According to HISS, PbO (plumbous oxide) (I4/m) (+1.2% shear deformation between [100] and [001]) (remark: doubtful: the k-points may have missed a band edge, or a crossing of bands) has a calculated band gap Eg of 2.41 eV. Experimentally, unstrained PbO (phase not stated) has a band gap of 1.9 eV (298 K). According to DFT-PBEsol, wurtz-kesterite ZnAg₂SiS₄ has a mean electronic dielectric constant ε∞ of 6.815 and a n∞ (orientational average) of 2.611. At the hybrid DFT (HSE06) level, CuRhTe₄ (P2/m) shows an E_f of -0.35 eV per atom. At the DFT (LDA) level, SnCd4Se5 (I-4) (+1% biaxial strain in the (001) plane) shows an average volume per atom of 29.6 A^3/atom.